Simulation summary

## Cu2AlBSe4 (I-4)
r2SCAN results
volume: 19.2 A^3/atom

## BiMg24Al15N32 (P1)
r2SCANh results
calculated energy gap: 2.49 eV

## Mg2RhAs (F-43m)
r2SCAN results
calculated energy gap: 0.00 eV

## Y5In2O2 (Imma)
r2SCAN results
bulk modulus: 74 GPa

## zirconium digermanide (ZrGe2) (Cmcm), (0 1 0) face
r2SCAN+rVV10 results
surface energy: 1.59 J m-2

## NbCr11Si24 (F222)
r2SCANh results
magnetic moment per atom: 0.03 Bohr magnetons per atom

## Zr3BeP2 (Pnma), (001) surface
r2SCAN+rVV10 results
surface energy: 2.06 J m-2

## (11-23) Pr2Co14Al3 surface (R-3m)
r2SCAN results
surface energy: 1.70 J m-2

## La3YO6 (Ia-3)
HSE06 results
remark: without LO-TO splitting
ω_max(Γ): 537 cm^-1

## Mn4Co11Ge5 (I4/m)
r2SCAN results
volume: 11.6 A^3/atom

## GdSbBr6 (C2)
harmonic phonons (r2SCAN+rVV10, with PBEsol's Born charges) results
r2SCAN frequency of the lowest optical mode at Γ (negative values denote imaginary frequencies): 34 cm^-1
highest Γ-point phonon frequency without LO-TO splitting (r2SCAN): 189 cm^-1
r2SCAN frequency of the softest cell-doubling mode (imaginary shown as negative): 14 cm^-1
largest imaginary phonon frequency (r2SCAN, given as negative, 0 if none): 0 cm^-1
maximum phonon frequency (r2SCAN): 211 cm^-1
average phonon frequency (r2SCAN): 99 cm^-1

## Ca16Sn15AsO48 (P-1)
r2SCAN results
volume: 12.3 A^3/atom

## (1 1 0) Mo8BrF47 surface (I4mm)
r2SCAN+rVV10 results
surface energy: 0.00 J m-2

## LaBiSe3 (Pnma), neutral Se vacancy defect (VSe), under selenium-rich conditions
r2SCAN+rVV10 results
energy of formation: 2.33 eV

## Lu2W3O12 (Pbcn)
HSE06 results
volume: 20.5 A^3/atom

## Nb4W5 (I4/mmm)
r2SCAN results
remark: 71% if the elements aren't told apart
surface area fraction of the dominant form on the equilibrium crystal shape: 38 %

## GaGeO3 (P-31m)
DD-RSH-CAM with spin-orbit coupling results
calculated energy gap: 5.37 eV

## InAsSe (C2/m)
r2SCAN+rVV10 results
shear modulus: 15 GPa
Young's modulus of elasticity: 39 GPa

## ZrZnAl2 (P4/mmm)
r2SCAN results
volume: 16.7 A^3/atom

## celestine (strontium sulphate) (Pnma)
r2SCAN results
calculated lowest direct bandgap: 7.05 eV

## TaCu63 (Fm-3m)
r2SCAN results
bulk modulus: 164 GPa

## (1 0 0) NaAg3HfS4 surface (P-43m)
r2SCAN results
ionization potential: 4.36 eV

## Nb10C7 (C2/m), (10-1) surface
LDA results
surface energy: 2.51 J m-2

## Ba6CeO8 (Fm-3m)
r2SCAN results
shear modulus: 37 GPa
Young's modulus of elasticity: 96 GPa